Computed values

Calculations on Ti2WAl3 (space group Cmmm) with optB86b-vdW (remark: doubtful: the average over energy may be far from the value at the Fermi level itself, and can even change the other way) yield a mean density of states in a window of roughly ±0.2 eV centred on E_F of 0.665 states/eV per atom.
Calculations on Ta5Mo2 (space group R-3m) with DFT (LDA) yield a mean density of states in a window of roughly ±0.2 eV centred on E_F of 0.977 states/eV per atom.
Calculations on Rh2ZnIn (space group P4/mmm) with HISS yield a mean density of states in a window of roughly ±0.2 eV centred on E_F of 0.238 states/eV per atom and a Fermi velocity averaged over the Fermi surface of 8.475 10⁵ m/s.
Calculations on HfRu2As2 (space group I4/mmm) (on the lattice of HfRu2P2) with DFT-PBEsol yield a mean density of states in a window of roughly ±0.2 eV centred on E_F of 0.336 states/eV per atom.
Calculations on PdAuAgIn (space group I-4m2) (-3.6% biaxial strain in the (100) plane, other dimensions held) with HISS yield a mean density of states in a window of roughly ±0.2 eV centred on E_F of 0.261 states/eV per atom, a Fermi velocity averaged over the Fermi surface of 13.64 10⁵ m/s, a strain energy per atom of 42.69 meV/atom and an average in-plane stress (tensile positive) of -12.34 GPa.
Calculations on NiSi2 (nickel disilicide) (space group I4/mcm) with DFT-HSE06 yield a mean density of states in a window of roughly ±0.2 eV centred on E_F of 0.204 states/eV per atom.
With DFT-r2SCAN, we obtain for PdAuNiSn (space group P3m1) a mean density of states in a window of roughly ±0.2 eV centred on E_F of 0.456 states/eV per atom, a Fermi velocity averaged over the Fermi surface of 5.115 10⁵ m/s, an isotropically averaged Drude plasma energy of 4.849 eV, an in-plane Drude plasma frequency of 5.056 eV, a bare c-axis plasma frequency ω_p,c of 4.404 eV and a bulk resistivity × MFP, directional mean of 12.50 10⁻¹⁶ Ω m².
With AM05, we obtain for MnCu5 (space group Cmmm) a mean density of states in a window of roughly ±0.2 eV centred on E_F of 0.436 states/eV per atom, a spin polarisation in the vicinity of the Fermi level of -33.69 % and a highest spin magnetic moment among all atomic sites of 3.549 Bohr magnetons.
With DFT-r2SCAN, we obtain for Au3Ag2 (space group C2/m) (under 2 GPa pressure) a mean density of states in a window of roughly ±0.2 eV centred on E_F of 0.247 states/eV per atom.
With r2SCAN+SOC, we obtain for Pt4ZnGe2 (space group P4/mmm) a mean density of states in a window of roughly ±0.2 eV centred on E_F of 0.291 states/eV per atom.
With DFT (LDA), we obtain for CaLiYIn (space group F-43m) (on the lattice of CaLiScIn) a mean density of states in a window of roughly ±0.2 eV centred on E_F of 0.654 states/eV per atom and a Fermi velocity averaged over the Fermi surface of 3.418 10⁵ m/s.
Calculations on Nb2Ru (space group P-3m1) (in the Hf2Ru lattice) with PBEsol+SOC yield a mean density of states in a window of roughly ±0.2 eV centred on E_F of 0.549 states/eV per atom.
Calculations on IrPt5Ni3 (space group P31m) with r2SCAN+rVV10 yield a mean density of states in a window of roughly ±0.2 eV centred on E_F of 0.713 states/eV per atom, a spin polarisation in the vicinity of the Fermi level of -27.98 % and a highest spin magnetic moment among all atomic sites of 1.127 Bohr magnetons.
Calculations on 1T-manganese diselenide (space group P-3m1) ((0001) biaxial strain, ε = +2.25%) with r2SCAN+rVV10+SOC yield a mean density of states in a window of roughly ±0.2 eV centred on E_F of 0.279 states/eV per atom, a highest spin magnetic moment among all atomic sites of 3.516 Bohr magnetons and a magnitude of the largest atomic orbital magnetic moment of 0.023 Bohr magnetons. As measured, unstrained MnSe2 (cubic, Pa-3) has an ordered moment of 5 μB (for Mn, 4.2 K).
With r2SCAN+SOC, we obtain for MgAuZn2Se4 (space group I-42m) ((001) biaxial strain, ε = +1.2%) a mean density of states in a window of roughly ±0.2 eV centred on E_F of 0.651 states/eV per atom, a strain energy per atom of 1.065 meV/atom and an average in-plane stress (tensile positive) of 0.561 GPa.
Calculations on ZrPd3Si2 (space group P6/mmm) with LDA (VWN) yield a mean density of states in a window of roughly ±0.2 eV centred on E_F of 1.017 states/eV per atom.